Simulation summary

cubic diamond (carbon), Cl substitutional (Cl$_{\mathrm{C}}$), charge -2, spin 1/2, about Cs symmetry, nucleus: C with 4 C at 1.53 to 1.55 Å, 2.35 Å from the atom with the most spin by r2SCAN on HSE06 geometries (remark: in a test radical the isotropic part was over 25% off the all-electron value) → A$_{iso}$(¹³C) 18.2 MHz, anisotropic ¹³C HFC A$_{aniso}$ (A∥ = A$_{iso}$ + 2A_aniso) 1.26 MHz
4H-carborundum, Mn incorporated on the Si sublattice (Mn$_{\mathrm{Si}}$), 4H polytype, charge 0, spin 3/2, on the hexagonal site of Si, about C3v symmetry, nucleus: C with 3 Si at 1.87 to 1.89 Å and 1 Mn at 1.97 Å, 1.97 Å from the atom with the most spin, mean of 3 alike by DD-PBE0 on HSE06 geometries (remark: may be spin-contaminated) → A$_{iso}$(¹³C) -16.7 MHz, anisotropic ¹³C HFC A$_{aniso}$ (A∥ = A$_{iso}$ + 2A_aniso) -3.25 MHz, site spin magnetisation (Voronoi-cell integration) -0.113 electrons